At the r²SCAN level, Cd<sub>2</sub>Sn<sub>2</sub>HgTe<sub>5</sub> [P-1, triclinic] (P-1 chemical order, 56% hetero-pairs) shows an E<sub>form</sub> of -0.29 eV/atom.

At the RPA@r2SCAN level, AgGaS<sub>2</sub> [P3m1, trigonal] shows an E<sub>form</sub> of -0.57 eV/atom. Experimentally, AgGaS2 (I-42d) has a formation enthalpy of -302.8 kJ/mol, or -0.7846 eV/atom (298 K, EMF).

According to HSE06, MgHfPtZn [P-42m, tetragonal] (remark: doubtful: it includes the strain energy of another functional's geometry) has an E<sub>form</sub> of -0.67 eV/atom.

At the LDA level, Li<sub>3</sub>Ba<sub>2</sub>SrAsSb<sub>2</sub> [Amm2, orthorhombic] (remark: doubtful: it includes the strain energy of another functional's geometry) shows an E<sub>form</sub> of -1.01 eV/atom.

At the HSE06 level, MgScGa<sub>6</sub> [P4/mmm, tetragonal] (remark: doubtful: it includes the strain energy of another functional's geometry) shows an E<sub>form</sub> of -0.27 eV/atom.

According to PBEsol, Ti<sub>3</sub>Rh<sub>4</sub>Ni [P4/mmm, tetragonal] has an E<sub>form</sub> of -0.64 eV/atom.

According to rev-vdW-DF2, NbSn2PtTe8 [P2/m] has an E<sub>form</sub> of -0.20 eV/atom.

According to BLYP, ZrHfSi [I4/mmm, tetragonal] (remark: doubtful: it includes the strain energy of another functional's geometry) has an E<sub>form</sub> of -0.49 eV/atom.

At the MACE-MPA-0 (machine-learned potential) level, FeCo<sub>2</sub>Sn [P4/mmm, tetragonal] shows an E<sub>form</sub> of 0.05 eV/atom.

According to LDA, Co<sub>7</sub>Pd [P-6m2, hexagonal] (remark: doubtful: it includes the strain energy of another functional's geometry) has an E<sub>form</sub> of 0.06 eV/atom.

At the HSE06 level, Hf<sub>3</sub>PtS<sub>6</sub>Se<sub>2</sub> [P3m1, trigonal] (remark: doubtful: it includes the strain energy of another functional's geometry) shows an E<sub>form</sub> of -1.39 eV/atom.

According to PBEsol, GaAl<sub>6</sub>NP<sub>6</sub> [Cm, monoclinic] has an E<sub>form</sub> of -0.59 eV/atom.

According to TPSS, monoclinic ordered In0.1Ga0.1Al0.8As0.4P0.6 [Pm] (remark: doubtful: it includes the strain energy of another functional's geometry) has an E<sub>form</sub> of -0.50 eV/atom.

According to PBEsol, IrFeBi<sub>2</sub>O<sub>8</sub> [Cmmm, orthorhombic] (remark: doubtful) has an E<sub>form</sub> of -0.98 eV/atom.

According to HSE06, MnFeB<sub>8</sub> [P2/m, monoclinic] has an E<sub>form</sub> of 0.01 eV/atom.

At the LDA level, BiTlSeTe [P-6m2] shows an E<sub>form</sub> of -0.31 eV/atom.